Computed values

Task: estimate the r²SCAN result for Σ5 (210)[001] symmetric tilt grain boundary of Cu3Au-type Al3Sc with substitutional Cl on Al sites (areal solute density 0.89 atoms/nm²).
Answer: min. Cl-Al interatomic distance, d_min 2.29 Å, min. Cl-Sc interatomic distance, d_min 2.74 Å and expansion normal to the boundary relative to the clean boundary 0.06 Å